Computed values

crystal, case, theory, remark, surface-normal component of the infrared intensity per cell [km/mol]
amorphous SiO2 with 4.1 OH per nm², "band of the Si-C stretch of CH2 bonded to C and Si (mixed with the skeletal bend at Si bonded to C, two Cl and O; one mode per cell) at the reacting site after the step O-H* + Si(nPr)Cl3 → O-Si(nPr)Cl2* + HCl, 1.5 nm² cell", rev-vdW-DF2, "not checked against measurements; one small patch, and a learned potential made the glass; the product may have lower forms", 2.2